Computed values

When a Ti2V3CrB2C4(0 0 1) slab (space group Amm2) (slab: large) is calculated with DFT (r2SCAN), the energy of fluorine adsorption with the regularized-restored SCAN (r²SCAN) functional is -0.31 eV.

We ran DFT (r2SCAN) on the cadmium platinum oxide Cd2Pt2O7 (space group Fd-3m) and found that its E_form is -0.86 eV/atom.